[DFT-PBEsol] O diffusion along the Σ5 (310)[001] symmetric tilt grain boundary in fcc Ag (remark: the same calculation in r2SCAN missed its lab check): segregation energy from the Ag lattice interior, most stable bulk site as reference (negative = stable segregation) = -0.91 eV